Simulation summary

non-crystalline In-Ga oxide of metal composition In:Ga = 1:5, O atom (bonded to 3 Ga; 2.58 Å from the defect) at an O vacancy holding one H (charge +1; as H on metal; the missing O was bonded to 4 Ga; nearest metals Ga at 1.9 Å, Ga at 2.1 Å, Ga at 2.5 Å, Ga at 2.7 Å and Ga at 3.0 Å) by r²SCAN (remark: not checked against measurements; a learned potential made the glass; the structure isn't a minimum in HSE06; includes a lasting rearrangement of the glass; without the cell's charged background, about 0.2 eV higher per unit of positive charge; with the core hole its sign may differ) -> initial-state chemical shift of the O 1s binding energy from its mean in the defect-free film 0.52 eV, O 1s binding energy shift in the initial-state approximation, relative to the same atom without the defect 0.18 eV